DFT results

DFT-r2SCAN gives the Fe-Co compound Fe7Co (space group Pmmm) a total magnetic moment per atom of 2.54 μB/atom.

DFT-r2SCAN gives WPd4 (space group R-3m) a calculated VBM–CBM gap of 0.00 eV.